At the LDA level, a neutral vacant H site (Va_{H}) in a sheet of LiH2N (48-atom cell) shows an EA of 4.34 eV. According to LDA, a two-dimensional structure of trigonal La2PbI2 (P-3m1) (1 layer) has an IP of 4.69 eV. According to r²SCAN, Rh3Cu3S8 (R-3m) has a formation energy per atom of -0.48 eV atom⁻¹. At the mBEEF level, tetragonal SrZn3Ga (I4mm) shows a near-Fermi-level density of states (DOS, window half-width ≈ 0.4 eV) of 0.419 states/eV per atom. According to HSE06, a Bi atom occupying a S lattice site (Bi_{S}) in a sheet of titanium disulfide (1 in 24) (remark: doubtful: the cell isn't fully relaxed) has a calculated largest gap near EF of 0.925 eV and a calculated highest occupied to lowest unoccupied eigenvalue gap of 0.000 eV. At the HSE06 level, a vanadium atom occupying a Nb lattice site in tetragonal Nb2Co2GaSb (I-42d) (1 in 8) shows a calculated largest gap near EF of 1.204 eV and a calculated highest occupied to lowest unoccupied eigenvalue gap of 1.204 eV. At the LDA level, Mn substituting for Ni in Sc3Ni2Ga (P4/mmm) (1 in 8) (remark: doubtful: it includes the strain energy of another functional's geometry) shows a substitutional energy of 1.17 eV. According to DD-PBE0, a Pt atom occupying a Si lattice site (Pt_{Si}) (site 1 of 2) in two-layer pseudowollastonite (calcium metasilicate) (C2/c) (1 in 6) has a calculated highest occupied to lowest unoccupied eigenvalue gap of 3.627 eV, a total magnetic moment per cell of 2 μ_B and a maximum local spin moment of 0.936 μ_B. According to r²SCAN, the (110) surface of TaMn4Al3 (P4/mmm) (6.3 Å film) has a maximum local spin moment of 3.765 μ_B. At the BEEF-vdW level, the neutral H interstitial (H_{i}) in hexagonal RhCo3 (P6_3/mmc) (24-atom cell) shows a near-Fermi-level density of states (DOS, window half-width ≈ 0.4 eV) of 1.016 states/eV per atom, a spin polarization around the Fermi energy of -36.85 %, a total magnetic moment per cell of 35.38 μ_B and a maximum local spin moment of 1.772 μ_B. At the PBEsol+DMFT level, a Zn atom occupying an In lattice site (Zn_{In}) in tetragonal Cu2InMnSe4 (I-42m) (1 in 4) shows a largest long-lived d-shell local moment in the paramagnetic state of 4.191 μ_B and a max. d-shell μ_inst of 4.274 μ_B. According to r²SCAN, hexagonal LaAg2Sn (P6_3/mmc) has an a-axis length of 4.813 Å, a unit cell dimension c of 9.637 Å, a ρ_calc of 8.133 g/cm3, a mean NN distance of 2.982 Å and a shortest nearest-neighbor distance of 2.923 Å. According to r²SCAN, a Cu atom occupying a Pd lattice site (Cu_{Pd}) (13-fold site) in tetragonal Pd3Ge (I4/mcm) (1 in 24) has an a-axis length of 5.426 Å, a unit cell dimension c of 8.041 Å, an avg. dopant–NN distance (13 neighbors) of 2.776 Å and an atomic volume change ΔΩ/Ω0 of -0.589 %. According to MS0, a (10-10) surface slab of MgPdGa (about 8 Å thick (on the ordered crystal's own axes)) has a near-Fermi-level density of states (DOS, window half-width ≈ 0.2 eV) of 0.404 states/eV per atom. At the HSE06 level, the (110) surface of Cr8Ru (I4/mmm) (18.1 Å film) shows a near-Fermi-level density of states (DOS, window half-width ≈ 0.2 eV) of 0.626 states/eV per atom. According to GAM, a (10-10)-oriented surface of hexagonal ZrNi2Sn (P6_3/mmc) (11.0 Å film) has a near-Fermi-level density of states (DOS, window half-width ≈ 0.2 eV) of 0.791 states/eV per atom. According to rVV10, a Zn atom occupying a Ga lattice site (Zn_{Ga}) (site 4 of 4) in hexagonal Ga4SeS3 (P-6m2) (1 in 24) (remark: doubtful) has a total magnetic moment per cell of 0.123 μ_B and a maximum local spin moment of 0.013 μ_B. According to SOGGA, trigonal Pt4CuAg3Bi8 (P-3m1) has a near-Fermi-level density of states (DOS, window half-width ≈ 0.4 eV) of 0.389 states/eV per atom and an energy relative to the composition-weighted average of PtAgBi2 and PtCuBi2 in their P-3m1 forms of 9.919 meV per atom. At the PBEsol level, trigonal RbTlZn2Sb2 (P-3m1) shows a bulk modulus K of 31 GPa. At the HSE06 level, a (010)-oriented surface of orthorhombic SrNi2Ga2 (Fddd) (7.8 Å film) shows a WF of 3.46 eV. According to HSE06, orthorhombic In3Ga2AlAs6 (Pmm2) has a calculated largest gap near EF of 0.957 eV and a calculated highest occupied to lowest unoccupied eigenvalue gap of 0.957 eV. According to PBEsol, the (110) surface of inverse Heusler Mn2FeAl (F-43m) (6.0 Å film) (remark: doubtful) has a near-Fermi-level density of states (DOS, window half-width ≈ 0.2 eV) of 1.026 states/eV per atom, a spin polarization around the Fermi energy of -7.94 % and a maximum local spin moment of 3.018 μ_B. According to r2SCAN+D3(BJ), Cl substituting for S (site 4 of 5) in Hf2TaS5Te (P3m1) (1 in 20) has a substitutional energy of 0.08 eV. At the LDA level, a P atom occupying a Se lattice site (P_{Se}) in tetragonal AgIn5S4Se4 (P-42m) (1 in 8) (remark: doubtful: the k-mesh, or the interpolation on it, may be too coarse) shows a total magnetic moment per cell of 0.228 μ_B and a maximum local spin moment of 0.082 μ_B. At the LDA level, a neutral Se-on-Pd antisite (Se_{Pd}) in rhombohedral Pd2Se3 (R-3c) (30-atom cell, Se-rich) (remark: doubtful: it includes the strain energy of another functional's geometry) shows a formation energy E_f of 0.72 eV. At the SevenNet-0 (machine-learned potential) level, a Re substitutional (Re_{Si}) (site 2 of 3) in open-framework silicon (Si24) (1 in 36) shows a substitutional energy of 1.22 eV. At the HSE06 level, Au substituting for Ni (next to 4 C) in CsNiC2N2Cl (I4/mmm) (1 in 4) (remark: doubtful: the moment doesn't fit the electron count, so bands are partly filled on this k-mesh) shows a calculated largest gap near EF of 2.329 eV, a calculated highest occupied to lowest unoccupied eigenvalue gap of 0.000 eV, a total magnetic moment per cell of 4 μ_B and a maximum local spin moment of 1.589 μ_B. According to PBEsol, a neutral native Ni interstitial (Ni_{i}) in tetragonal Co5NiSe8 (I-4m2) (28-atom cell, from the pure elements) has a formation energy E_f of 0.55 eV. At the MACE-MPA-0 (machine-learned potential) level, monoclinic Al5GaPAs2Sb3 (Cm) shows a formation energy per atom of -0.30 eV atom⁻¹. According to HSE06, tetragonal Rh2AgZn3 (P4/mmm) has a near-Fermi-level density of states (DOS, window half-width ≈ 0.2 eV) of 0.185 states/eV per atom. According to HSE06, a neutral vacant Mg site (Va_{Mg}) (7-fold site) in orthorhombic Mg8Pd2Sn3 (Cmmm) (26-atom cell) has a near-Fermi-level density of states (DOS, window half-width ≈ 0.4 eV) of 0.283 states/eV per atom. At the r²SCAN level, monoclinic Bi2In2Sb2Te9 (Cm) (remark: doubtful: it includes the strain energy of another functional's geometry) shows a formation energy per atom of -0.25 eV atom⁻¹.